Computed values

Within PBE0-D3(BJ)//ωB97X-D3(BJ), the gas-phase dissociative ionization e⁻ + CuH(hfac) → CuH + hfac⁺ (rearranged) + 2 e⁻ (hfac: hexafluoroacetylacetonato) (remark: not checked against measurements) is found to have a minimum energy thermochemically required for the reaction at 0 K of 12.88 eV.

The reaction Hf(NMe2)4 → HfC8H24N4(H)* (in which the surface's O-H bond parts, with what it took from the surface in brackets; Hf(NMe2)4 = tetrakis(dimethylamido)hafnium) at a full inhibitor layer of aniline (bound by aniline + OH* → C6H6N* + H2O; 4.2 per nm²) on a-HfO2 (6.7 OH/nm²) (1.19 nm² supercell) was studied in ωB97M-V//r²SCAN+rVV10 (remark: not checked against measurements; one patch of a glass that a learned potential made), where its transition-state energy relative to the separated reactants equals 0.52 eV, its ΔE‡ (from the adsorbed state) equals 1.35 eV and its transition-state destabilization by the inhibitor (positive if raised), inhibited minus uninhibited surface at their respective best sites equals 3.17 eV.

the oxidation of a model Si(100) site by HO2⁻ in water (Si-Si bond of Si(OH)F-Si, edge of a Si10 cage with H caps) (3 additional explicit water molecules, 1 M etchant, stepwise oxidation) was studied in LC-ωPBE-D3(BJ)/SMD//B3LYP-D4 (remark: this method missed its lab check), where its Gibbs free energy of association of the separated reactants into the reactant complex at 25 °C equals -19.4 kJ mol⁻¹, its ΔG(INT) vs. separated reactants (adduct, 25 °C) equals -19.5 kJ mol⁻¹, its free energy of the second transition state (Si–O bond forming, Si–Si and O–O bonds breaking, hydrogen transfer) with respect to the isolated reactants at 25 °C equals 16.0 kJ mol⁻¹ and its Gibbs free energy of the product complex relative to the separated reactants at 25 °C equals -530.4 kJ mol⁻¹.

Within r²SCAN+rVV10, a free-standing (001) slab of polar orthorhombic (Pca21) ZrO2 with 6 cation layers (c as the polar axis, each termination takes up 2 H2O per cell of area 27 Å², terminations named for their as-cleaved polarity) (remark: not checked against measurements; the film left that phase as it relaxed, and what it became depends on the search; sensitive to the arrangement of H; the k-mesh can miss a band edge) is found to have an ionization energy at the positive polar face of 5.23 eV, an ionization potential (IP) of the negative polar face of 5.57 eV, a P+ surface electron affinity of 0.69 eV, an electron affinity (negative polarization face) of 1.03 eV and a theoretical bandgap (counting any surface states) of 4.5 eV.

Within r²SCAN+rVV10, the reaction Si-N + CH3OH → Si-OCH3 + H-N of one molecule with one Si-N bond in hydrogenated amorphous silicon carbonitride (SiCN:H) with 39% H (modelled as Si36N22C28H54) (at one 1.77 Å bond picked as typical, with the attacked Si bonded to 1 N and 3 C, and the leaving N to 3 Si at angles of 113° and 119° to the bond) (remark: barely checked against measurements; the glass is a bond-switching model; probably about 0.2 eV too low, to judge by coupled cluster on molecules) is found to have a saddle-point energy (isolated molecule + pristine glass taken as zero) of 1.63 eV and an activation energy relative to the molecule's lowest-energy state next to the bond of 2.04 eV.

Within PBEsol (partly with r²SCAN force constants) + T-matrix and Boltzmann transport, W on Si's site in 3C-SiC (F-43m) (charge +2, no free-carrier scattering, 1e20 defects/cm³) (remark: the same calculation in r2SCAN missed its lab check on dopants that give free carriers; the defect's scattering is probably a little low; from a small supercell, whose images affect the defect strongly) is found to have a lattice thermal conductivity at room temperature with a boundary scattering length of 20 nm of 28.0 W/m·K, a lattice thermal conductivity at room temperature with a boundary scattering length of 100 nm of 56.2 W/m·K and a lattice thermal conductivity at room temperature with a boundary scattering length of 1000 nm of 81.2 W/m·K.

Within r²SCAN-D4//ωB97X-D3(BJ), the gas-phase dissociative ionization e⁻ + GeCl3(StBu) → GeCl2(StBu)⁺ + Cl + 2 e⁻ (remark: not checked against measurements) is found to have a minimum energy thermochemically required for the reaction at 0 K of 11.07 eV.

Within RPBE//rev-vdW-DF2, the elementary step cyclo[C(CH(CH3)2)CH2CH2CH(CH3)CHCH]* -> cyclo[C(CH(CH3)2)CH2CH2C(CH3)CHCH]* + H* on the Ru(10-11) surface is found to have a forward activation barrier from the adsorbed reactant of 0.19 eV.

Within PBE0-D3(BJ)//ωB97X-D3(BJ), the gas-phase dissociative electron attachment e⁻ + WCl5(NHMe2) → WCl5⁻ + HNMe2 (remark: not checked against measurements) is found to have a minimum energy thermochemically required for the reaction at 0 K of -1.98 eV.

the decomposition of surface-bound AlH3F to surface-bound AlH2F and hydrogen adatom on W(110) was studied in optB88-vdW//rev-vdW-DF2 (remark: this method puts whole depositions too far uphill), where its reaction energy at infinite separation of the adsorbed species equals -0.16 eV.

Within r2SCAN meta-GGA, the bcc W(110) / C11b WSi2(110) junction (written bottom/top, 10:4 surface unit cells matched, mismatch strain up to 0.5%, each crystal twisted by 5° from the previous one (close-packed rows)) (remark: an idealized interface) is found to have a net Bader charge of the lower W normalized to interface area of 1.6 e/nm² and a Bader-partitioned net charge per unit area of the upper WSi2 of -1.6 e/nm².

the ScSi(010) slab with one Zn atom substituted at the Si site 5.4 Å below its Sc-terminated surface (axes c < a < b) was studied in rev-vdW-DF2 (remark: run without spin, though it may be magnetic), where its height h of Zn above the top atoms of the bare surface equals -5.36 angstrom, its off-site displacement of Zn equals 0.03 angstrom, its nearest-neighbor Zn–Si distance equals 2.44 angstrom, its nearest-neighbor Zn–Sc distance equals 2.77 angstrom, its AIM atomic charge q_Zn equals -1.12 e and its max. host atom displacement equals 0.04 angstrom.

Within ωB97M-V/SMD//B3LYP-D4, the intermediate in the aqueous cleavage of the Si-O bond of Si(C3H7)(OH)2-OSiH3 (a cluster model of a low-k film or a silane's monolayer) by F⁻ (3 further explicit waters, etchant at 1 mol/L, associative path; at this point: adduct) is found to have a Si-O WBO (bond to leaving group) of 0.57, a q_IAO(central Si) of 1.79 e, an intrinsic atomic orbital (IAO) charge of the departing oxygen of -1.04 e and a bond order (Wiberg) of the new Si–F linkage of 0.39.

chlorine incorporated in place of oxygen in an amorphous oxide of In, Ga and Zn in the atomic ratio 1:3:2 (fourfold-coordinated O site, originally 1.79 Å from Ga, 1.94 and 2.10 Å from two Zn, 2.41 Å from In) was studied in r2SCAN meta-GGA (remark: a learned potential made the glass; not checked against measurements; one site in one model), where its reaction energy for filling the oxygen vacancy with ½Cl2 (charge state 0 → +1, Fermi level at the CBM, negative if favorable) equals -0.77 eV and its reaction energy for filling the oxygen vacancy with ½Cl2 (charge state +2 → +1, Fermi level at the CBM, negative if favorable) equals -1.79 eV.

Within HSE06 on r²SCAN geometries, an O atom (bonded to 1 In and 3 Ga; 1.80 Å from the defect) at an O vacancy holding two H (charge +2; as one H on metal and a hydroxyl; the missing O was bonded to 1 In and 2 Ga; nearest metals Ga at 1.6 Å, In at 2.1 Å, Ga at 2.7 Å, Ga at 3.0 Å and In at 3.2 Å) in amorphous InGaO_x (In/Ga = 1/1) (remark: such values missed their lab check; a learned potential made the glass) is found to have a ¹⁷O quadrupolar coupling constant C_Q of -3.94 MHz.

an MFM capacitor at V = 0 (film: Pca21 Hf0.5Zr0.5O2 (111), both electrodes: Ru (0001)) (6 cation planes thick, ordered alloy, hcp Ru strained to fit the film, abrupt single-domain model, polarization counted from cubic fluorite, with 1 O removed for each outermost cation at its top interface, polarized away from the top interface) was studied in LDA on r²SCAN+rVV10 geometries (remark: not checked against measurements), where its change in electron barrier height at the top interface relative to the stoichiometric interface equals -0.23 eV.

Within r²SCAN+rVV10//rev-vdW-DF2, the reaction SiCl3N(C(CH3)(NCH(CH3)2))(CH(CH3)2)* → SiCl2N(C(CH3)(NCH(CH3)2))(CH(CH3)2)* + Cl* on Co/Si-terminated CoSi(100) (remark: the same calculation in rev-vdW-DF2 missed its lab check; a lower, chelated state may have been missed; the slab's lower magnetic state isn't used) is found to have a forward activation barrier from the adsorbed reactant of 0.59 eV.

C/Cu(100) at 0.25 ML coverage was studied in DFT (PBEsol) (remark: the added element's arrangement is assumed), where its E_vac − EF equals 5.1 eV.

An O atom (in OH; bonded to H, and to Ir of the surface) of reacted EtCOOH (split into C3H5O (on Ir and O) and OH (on Ir)) on Ir(111), with a quarter layer of O in fcc hollows (2×2) (coverage 0.98 per nm²) was studied in r²SCAN on r²SCAN+rVV10 geometries (remark: other products may be lower), where its Bader effective charge of oxygen in the ground state equals -1.04 e, its net Bader charge of the core-ionized oxygen atom, core-hole charge included equals -0.75 e and its ΔN_Bader of the adsorbate (core-hole state minus ground state, overestimates charge transfer) equals 0.57.

The etch step (*O)3SiCl + HF(g) → (*O)3SiF + HCl(g) (HF replacing Cl) on single-silanol-terminated (101) surface of α-cristobalite SiO2 with a hydroxyl density of 4.9 nm⁻² (1.63 nm² surface cell) was studied in r²SCAN+rVV10, where its E_HOMO − E_vac of the slab (after the step, any gaseous product desorbed) equals -8.21 eV, its lowest unoccupied energy level of the slab relative to vacuum after the reaction step and removal of any gaseous product equals -1.52 eV and its change in outward dipole moment per cell after the reaction step and removal of any gaseous product, relative to the surface before the step equals 0.07 e Å.

Within RPBE, a regular Si-O bond near the boundary between an amorphous SiO2 layer and its amorphous InGaZnO4 underlayer (model 2) (2.1 Å into the amorphous SiO2 from interface 1, total charge 0, reaction: Si-O + H2O → Si-OH + H-O) (remark: one path at one site in one model; may include a change elsewhere in the stack; not checked against measurements) is found to have an Ea,fwd of 1.47 eV, a reverse activation energy of 1.02 eV and a total-energy change from initial to final state of 0.44 eV.

a single adatom of Mo on a one-layer-thick WS2 sheet was studied in transition-state theory on HSE06//r²SCAN+rVV10 with r²SCAN+rVV10's prefactor (remark: the same calculation in r2SCAN+rVV10 missed its lab check on barriers; functionals disagree on its spin; only a scale, as the barrier is under 3 kT), where its single-path hopping rate in the most favourable direction at 25 °C equals 7.7e+11 s⁻¹, its single-path hopping rate in the most favourable direction at 100 °C equals 9.3e+11 s⁻¹, its single-path hopping rate in the most favourable direction at 250 °C equals 1.2e+12 s⁻¹ and its single-path hopping rate in the most favourable direction at 400 °C equals 1.3e+12 s⁻¹.

Within LDA on rescaled PBEsol geometries, the open step along [11-2] on the (111) surface of Rh (rhodium) (Fm-3m, #225) (obtained from the unreconstructed stepped (354) surface with single-layer steps and 10.7 Å terraces) (remark: the same calculation in r2SCAN+rVV10 missed its lab check) is found to have an E_step per period along the step of 1144 meV and a ledge energy per unit length of 248.9 meV/Å.

Within r²SCAN+rVV10, the etch step (*Si)SiF3 + HF(g) → *SiH + SiF4(g) (HF breaking the last Si-Si back bond; once the site has reacted with 2 HF) on Si(111), with one H on each top Si atom (1.15 nm² cell) is found to have an equilibrium length of the newly formed Si-H bond in the optimized product structure of 1.47 angstrom.

Within optB88-vdW//r²SCAN+rVV10, the reaction [CH3S]* + Ru(tmm)(CO)3 → [CH3S]Ru(tmm)(CO)2* + CO (Ru(tmm)(CO)3 = tricarbonyl(trimethylenemethane)ruthenium) at a full inhibitor layer of methanethiol (bound by MeSH → CH3S* + ½ H2; 6.2 per nm²), less one molecule per cell, on bare TiN(100) (1.78 nm² cell) (remark: not checked against measurements) is found to have an adsorbed-product state energy with respect to the isolated reactants of 1.20 eV and an energy of the separated products relative to the separated reactants of 1.10 eV.

Within HSE06 hybrid DFT, the C_Al defect in zincblende aluminum arsenide (charge state +1) is found to have an onsite force constant Φii of the carbon atom along any direction of 12.5 eV/Å².

Within r2SCAN meta-GGA, an In atom (neighbours O at 2.04, 2.06, 2.09, 2.21 and 2.42 Å; nearest metal Zn at 3.10 Å; 2.66 Å from the defect) at interstitial H (charge 0; as H on metal; nearest metals Zn at 1.7 Å, Zn at 2.3 Å, In at 2.7 Å, Ga at 2.7 Å and Zn at 3.0 Å) in amorphous phase of In-Ga-Zn-O with 1:1:2 cation stoichiometry (remark: a learned potential made the glass; this method's Ga and In couplings were 30 to 70% too small in two measured radicals; the isotropic part lacks core polarization; this form is never the stable one in HSE06) is found to have a ¹¹⁵In isotropic hyperfine coupling constant of -84.9 MHz, an A_min(¹¹⁵In) (hyperfine principal value of smallest magnitude) of -83.2 MHz, an intermediate-magnitude principal value of the ¹¹⁵In hyperfine tensor of -85.2 MHz and a strongest principal hyperfine coupling to the indium-115 nucleus of -86.2 MHz.

gaseous B(SH)3⁺ (doublet, cation of: tris(sulfanyl)borane) was studied in ωB97X-D3(BJ), where its Hirshfeld atomic charge of B equals 0.10 e, its least positive Hirshfeld charge on one sulfanyl ligand equals 0.21 e, its most positive Hirshfeld charge on one sulfanyl ligand equals 0.35 e, its Hirshfeld spin population ρ_spin(B) equals 0.02, its lowest Hirshfeld spin population on one sulfanyl ligand equals -0.01 and its highest Hirshfeld spin population on one sulfanyl ligand equals 0.52.

the Ge-Ge bond oxidation by aqueous H2SO5 in wet etching of germanium (modeled as a GeH2(GeH3)-GeH3 cluster) (concerted oxidation pathway, 3 extra explicit waters, 1 mol L⁻¹ pre-associated etchant) was studied in ωB97M-V/SMD//B3LYP-D4 (remark: this method missed its lab check), where its Gibbs free energy of association of the separated reactants into the reactant complex at 25 °C equals 26.2 kJ mol⁻¹ and its Gibbs free energy of the product complex relative to the separated reactants at 25 °C equals -353.3 kJ mol⁻¹.

the gas-phase reaction MoCl5 + cyclo[NHSiH2NHSiH2] → Mo(NHSiH2NHSiH2Cl)Cl4 (second reactant: a molecular model of a silazane ring of two Si; surface modeled: silicon nitride) was studied in ωB97X-D3(BJ), where its product Mo-Cl distance for the bond that was broken equals 4.49 angstrom, its Mo-Cl Mayer BO (cleaved bond, product) equals 0.00, its d(Mo–N) of the new bond in the product equals 1.86 angstrom, its product Mayer bond order for the newly created Mo–N bond equals 1.30, its d(Si–Cl) of the new bond in the product equals 2.06 angstrom and its product Mayer bond order for the newly created Si–Cl bond equals 1.11.

The reaction Cu* + Cl* + CH3COOH(g) → Cu vacancy + Cu(CH3COO)(g) + HCl(g) at a top Cu atom (originally bonded to 3 Cl) on (110) CuCl (1.60 nm² surface cell) was studied in HSE06-D3(BJ)//r²SCAN+rVV10 (remark: r2SCAN+rVV10 missed its lab check on which materials etch; the whole slab distorted, so it may not be the real surface), where its net reaction energy per atom removed equals 4.09 eV.

Within transition-state theory on r²SCAN+rVV10, tetrakis(dimethylamido)hafnium adsorbed on a full inhibitor layer of butanethiol (bound by BuSH → C4H9S* + H*; 5.1 per nm²) on bare C54 TiSi2(001) surface (1.57 nm² supercell, gas pressure 10 Pa) (remark: not checked against measurements; the slab has a lower form; with estimated vibrations) is found to have a log₁₀ of the equilibrium fractional surface coverage of the undissociated molecule at 250 °C, reactions excluded of -10.5.